1. rhombohedral LaNiO3, vanadium atom occupying a Ni lattice site, doped with 12.5% vanadium: r2SCAN+rVV10 (remark: doubtful) average DOS within approximately ±0.4 eV of the Fermi level 0.108 states/eV per atom
2. Sr2Rh4ZnSn3 in P-4m2: LAK average DOS within approximately ±0.4 eV of the Fermi level 0.434 states/eV per atom
3. Pd-Cu-Al compound Pd2CuAl3 in P-3m1, no. 164: N12 average DOS within approximately ±0.4 eV of the Fermi level 0.232 states/eV per atom
4. barium ruthenium zinc nitride Ba2RuZnN in P4/mmm, no. 123, O(N) defect, sublattice concentration 1/6: HSE06 average DOS within approximately ±0.4 eV of the Fermi level 0.446 states/eV per atom